hydroxyl-terminated α-Al2O3(0001) at a bridging OH coverage of 15.3 nm⁻², surface O atom (bonded to 2 H and 2 Al; donating 2 H bonds to O; level with the adsorbate-free surface's top heavy atom) beside intact adsorbed CF3COOH, adsorbed at an areal density of 0.73/nm² by PBEsol ΔSCF on r2SCAN+rVV10 geometries (remark: its lab check passed, but had no case like this; partly dissociated, with a bond stretched by over 18%) -> binding energy E_b of the oxygen 1s level with respect to the vacuum level of the surface without adsorbates (calibrated to one measured line) 536.56 eV, O 1s relative binding energy (substrate line set to zero) 2.22 eV
amorphous SiO2 with 4.1 OH per nm², surface O atom (bonded to Si, and to Ta of the adsorbate; 0.4 Å below the adsorbate-free surface's top heavy atom; one of 3 alike) beside the adsorbed product of the step O-H* + (O)2TaCl3* → (O)3TaCl2* + HCl (earlier: TaCl5 binds at O-H and loses Cl as HCl, then the grafted group loses Cl as HCl to another O-H), coverage 0.69 per nm² by HSE06 ΔSCF on r2SCAN+rVV10 geometries (remark: its lab check passed, but had no case like this; one small patch, and a learned potential made the glass; the surface is metastable, as it has a lower form; the product may have lower forms) -> binding energy E_b of the oxygen 1s level with respect to the vacuum level of the surface without adsorbates (calibrated to one measured line) 537.81 eV, O 1s relative binding energy (substrate line set to zero) -0.36 eV